Computed values

Formula  Space group  Functional  Remark  Magnetic moment per atom [μB/atom]
ScAg2  I4/mmm  DFT (r2SCAN)  -  0.0
SnYGe  Cmcm  DFT (r2SCAN)  -  0.0
SrSn2O3  P21/c  r²SCAN+rVV10  -  0.0
La₄P₃S  Cmmm  r²SCAN+rVV10  -  0.0
AgPt₅  P3̄m1  DFT (r2SCAN)  the magnetic order is undecided  0.2
copper metagermanate (CuGeO₃)  R3̄  r²SCAN+U  -  0.0
EuIrZn2  Cmcm  DFT (r2SCAN)  -  0.0
Mo₉Se₁₁  P6₃/m  DFT (r2SCAN)  -  0.0
PtFe₅  Cmmm  DFT (r2SCAN)  -  2.4
Ga₂Sb₂C₄N₂H₁₆S₇  C2/c  r²SCAN+rVV10  -  0.0
In₃Pd₂Y₃  P6̄2m  DFT (r2SCAN)  -  0.0
zirconium(IV) oxide (ZrO₂)  P2₁/m  DFT (r2SCAN)  -  0.0
TiV2O4  Cmmm  r²SCAN+U  -  0.0
Sn₅Te₄S  R3m  r²SCAN+rVV10  -  0.0
ZnAu₅Sr  I4̄m2  DFT (r2SCAN)  -  0.0
Cu₅Rh₅La₂  Pmmm  DFT (r2SCAN)  -  0.0